According to DFT-HSE06, a Mn substitutional (14-fold site) in δ-Cr (1 in 32) has an energy of substitution of 1.9 eV.

At the DFT-r2SCAN level, a Cl-on-Br substitution (site 3 of 5) in Li4CuBr5 [R3m] (1 in 15) shows an energy of substitution of -0.2 eV.

According to DFT-PBEsol, Sc substituting for Ca in CaMgSb [I4/mmm] (1 in 18) has an energy of substitution of 0.4 eV.

At the DFT-PBEsol level, a Be-on-Fe substitution (site 1 of 2) in Fe3O4 [Amm2] (1 in 18) (remark: doubtful: it relaxed to a cell whose proportions differ from the given one's by over 8%) shows an energy of substitution of -2.3 eV.